{"formula": "MoCuAl4", "sg": "P4/mmm", "xc": "EAM (force field)", "remark": "doubtful: it relaxed to a cell whose proportions differ from the given one's by over 8%; without LO-TO splitting", "highest phonon wavenumber at q = 0 (without LO–TO splitting) [1/cm]": 273}
{"formula": "NiRhF6", "sg": "P312", "xc": "GGA-PBEsol", "remark": "without LO-TO splitting", "highest phonon wavenumber at q = 0 (without LO–TO splitting) [1/cm]": 537}
{"formula": "LaSeO3F", "sg": "P-1", "xc": "GGA-PBEsol", "remark": "without LO-TO splitting", "highest phonon wavenumber at q = 0 (without LO–TO splitting) [1/cm]": 820}
{"formula": "La2Rh2In3", "sg": "C2/m", "xc": "MACE-MPA-0 (machine-learned potential)", "remark": "without LO-TO splitting", "highest phonon wavenumber at q = 0 (without LO–TO splitting) [1/cm]": 172}